Calculated properties

When Ba2 Ga1 O6 Ta1 (space group P4/mmm) is calculated with DFT (PBEsol) (remark: doubtful), the mh* (harmonic average over directions) is 1.440 mₑ.

When Ag1 In1 S1 Se1 (space group Cc) (lattice parameters set to AgGaSSe values) is calculated with mBJ, the mh* (harmonic average over directions) is 0.449 mₑ.

We ran DFT (PBEsol) on Br1 Cl5 Cs1 Ga2 Rb1 (space group Imm2) (remark: doubtful) and found that its mh* (harmonic average over directions) is 0.625 mₑ.

When PZT 50/50 (Pb2ZrTiO6) (space group Pmm2) ((001) biaxial strain, ε = -0.75%) is calculated with DFT (PBEsol) (remark: doubtful), the mh* (harmonic average over directions) is 0.509 mₑ.

We ran DFT (PBE) on Ga5 In2 P7 (space group R3m) ((0001) biaxial strain, ε = -1.5%) and found that its mh* (harmonic average over directions) is 0.241 mₑ, its E(ε) − E(0) is 5.288 meV atom⁻¹ and its mean biaxial stress (tension positive) is -2.495 GPa.

When WMoS3Se (space group Cm) (+0.75% biaxial strain in the (100) plane) is calculated with r²SCAN+rVV10, the mh* (harmonic average over directions) is 0.720 mₑ.

We ran rev-vdW-DF2 on an ultrathin sheet of Ge2 Se1 Te1 (+2% in-plane biaxial strain) and found that its mh* (harmonic average over directions) is 0.203 mₑ, its E(ε) − E(0) is 5.872 meV atom⁻¹ and its average in-plane stress σ2D (+ tensile, − compressive) is 2.122 N/m.

When Y3In5N8 (space group Cmm2) (+1.2% biaxial strain in the (001) plane) is calculated with DFT-LDA (remark: doubtful), the mh* (harmonic average over directions) is 0.509 mₑ.

We ran r2SCAN meta-GGA on Ga1 In2 N5 Sc2 (space group R3m) (uniaxially strained by +2% along [0001]) and found that its mh* (harmonic average over directions) is 0.474 mₑ.

When zirconium(IV) sulfide (ZrS2) (space group P21/c) (uniaxially strained by +1.5% along [001]) is calculated with DFT (PBEsol), the mh* (harmonic average over directions) is 0.425 mₑ, the E(ε) − E(0) is 0.845 meV atom⁻¹ and the axial stress under uniaxial loading (tensile positive) is 1.017 GPa.

When Hf1 O6 Sr2 Ti1 (space group Amm2) (uniaxially strained by -1.2% along [100]) is calculated with r2SCAN meta-GGA, the mh* (harmonic average over directions) is 1.325 mₑ, the E(ε) − E(0) is 1.782 meV atom⁻¹ and the axial stress under uniaxial loading (tensile positive) is -3.508 GPa.

When Pb2 S1 Te1 (space group Pmm2) ((100) biaxial strain, ε = +3%) is calculated with DFT (PBEsol) (remark: doubtful: the gap is so narrow that the bands may be inverted), the mh* (harmonic average over directions) is 0.116 mₑ.

We ran DFT (PBEsol) on Ba2 La1 Nb1 O6 (space group C2/m) (-2.4% biaxial strain parallel to (010), zero out-of-plane strain) (remark: doubtful) and found that its mh* (harmonic average over directions) is 1.329 mₑ.

We ran DFT (PBEsol) on Mg3SSe2 (space group Imm2) (remark: doubtful) and found that its mh* (harmonic average over directions) is 1.051 mₑ.

We ran DFT (PBEsol) on Al1 N2 Sc1 (space group R-3m) (+1% biaxial strain parallel to (10-10), zero out-of-plane strain) and found that its mh* (harmonic average over directions) is 0.485 mₑ, its E(ε) − E(0) is 3.284 meV atom⁻¹ and its mean biaxial stress (tension positive) is 5.598 GPa.

When B1 In2 N6 Sc3 (space group P3m1) is calculated with DFT (PBEsol), the mh* (harmonic average over directions) is 0.457 mₑ.

We ran r²SCAN+rVV10 on an ultrathin sheet of titanium dibromide (TiBr2) (ε = +2.4% along the shortest lattice translation, zero transverse strain) (remark: doubtful: the gap is so narrow that the bands may be inverted) and found that its mh* (harmonic average over directions) is 2.308 mₑ.

We ran DFT-LDA on Cd1 Ge4 O10 Zn1 (space group Amm2) ((001) biaxial strain, ε = -0.8%) (remark: doubtful) and found that its mh* (harmonic average over directions) is 1.287 mₑ.

We ran DFT (PBEsol) on Ge1 O8 Ti3 (space group Pmmm) and found that its mh* (harmonic average over directions) is 2.011 mₑ.

When Mo1 Se4 W1 (space group P-3m1) is calculated with DFT (PBE), the mh* (harmonic average over directions) is 0.922 mₑ.

When F4 K1 Mn1 Rb1 (space group I4mm) is calculated with DFT (PBE), the mh* (harmonic average over directions) is 1.210 mₑ and the highest spin moment of any atom is 4.463 μB.

We ran rev-vdW-DF2 on Au1 Bi1 F1 N1 (space group P3m1) and found that its mh* (harmonic average over directions) is 1.381 mₑ.

When BaSrZr2O6 (space group Amm2) is calculated with DFT (PBE) (remark: doubtful), the mh* (harmonic average over directions) is 1.303 mₑ.

When HfSiC2 (space group P3m1) (-2% uniaxial strain along [0001]) is calculated with AM05 (remark: doubtful), the mh* (harmonic average over directions) is 2.630 mₑ.